Simulation summary

| Formula | Space group | System | Theory | Remark | Substitution energy [eV] |
|---|---|---|---|---|---|
| AlIn2PSb2 | Cm, #8 | substitutional silicon on the aluminum site (next to 2 P and 2 Sb), 1 in 6 | HSE06 | doubtful: it includes the strain energy of another functional's geometry | 1.88 |
| stannite SnCdCu2Te4 | - | substitutional mercury on the cadmium site, 1 in 4 | SevenNet-0 (machine-learned potential) | - | 0.52 |
| ZnCd2S2Se | R3, #146 | substitutional iodine on the selenium site (next to 4 Cd), 1 in 4 | GGA-PBEsol | - | 1.18 |
| Fe6Si | R-3m, #166 | substitutional ruthenium on the iron site (next to 8 Fe), 1 in 24 | r²SCAN | - | 0.37 |
| L10 PtCo | P4/mmm, #123 | substitutional bismuth on the cobalt site, 1 in 16 | MACE-MPA-0 (machine-learned potential) | - | 1.35 |
| Cu2SrSi2 | I4/mmm, #139 | substitutional lithium on the copper site, 1 in 10 | HSE06 | - | 0.08 |
| Cd4HgS4Se | P1 | Sb substituting for S (site 4 of 4), 1 in 16 | r2SCAN+D3(BJ)-ATM | doubtful: it includes the strain energy of another functional's geometry | 2.33 |
| CuPt7 | Fm-3m, #225 | substitutional iron on the copper site, 1 in 4 | MACE-MPA-0 (machine-learned potential) | - | -0.42 |
| A15 PdV3 | Pm-3n, #223 | substitutional cobalt on the vanadium site, 1 in 24 | GGA-PBEsol | - | 0.18 |
| Ga5InP6 | Pmm2, #25 | substitutional silicon on the gallium site (site 3 of 3), 1 in 10 | SevenNet-0+D3(BJ) (machine-learned potential) | - | 0.40 |
| NbMo3S6Se2 | Pm | As substituting for Se (next to 1 Mo and 2 Nb), 1 in 4 | optB88-vdW | doubtful: it includes the strain energy of another functional's geometry | 1.61 |
| 4Hb-TaS2 | - | substitutional platinum on the tantalum site (site 1 of 2), 1 in 12 | vdW-DF-C09 | doubtful: it includes the strain energy of another functional's geometry | 3.06 |
| Au2Ti | I4/mmm, #139 | substitutional silicon on the titanium site, 1 in 9 | r²SCAN | - | 2.31 |
| Ni2HfSi2 | I4/mmm, #139 | substitutional indium on the silicon site, 1 in 10 | PET-MAD-S 1.6 (machine-learned potential) | - | 2.42 |
| Ru2Y5O12 | C2/m, #12 | substitutional iron on the ruthenium site, 1 in 4 | HSE06 | doubtful: two programs disagree under PBEsol | -0.53 |
| KAs2 | C2/m, #12 | substitutional barium on the potassium site, 1 in 12 | GGA-PBEsol | - | -0.44 |
| α-V2O5 | - | substitutional copper on the vanadium site, 1 in 8 | LDA | doubtful: it includes the strain energy of another functional's geometry | 10.77 |
| 6R-TaSe2 | - | substitutional magnesium on the tantalum site (site 1 of 2), 1 in 8 | MACE-MPA-0 (machine-learned potential) | doubtful: it includes the strain energy of another functional's geometry | 0.61 |
| NbTe4 | C2/c, #15 | substitutional iron on the niobium site, 1 in 6 | N12 | doubtful: it includes the strain energy of another functional's geometry | 2.45 |
| Ag2TeS | P1 | Pt substituting for Ag (site 3 of 4), 1 in 16 | r²SCAN | doubtful: it includes the strain energy of another functional's geometry | -0.11 |
| NbTi5ZrN7 | Cm, #8 | substitutional oxygen on the nitrogen site (site 1 of 7), 1 in 21 | r²SCAN | - | -1.76 |
| B20 CoSi | P213 | Nb substituting for Co, 1 in 16 | r²SCAN | - | 2.66 |
| VInO4-I | - | substitutional phosphorus on the oxygen site (site 1 of 5), 1 in 32 | r²SCAN | - | 6.38 |
| PrKS2 | R-3m, #166 | substitutional bismuth on the praseodymium site, 1 in 7 | GGA-PBEsol | doubtful | 4.00 |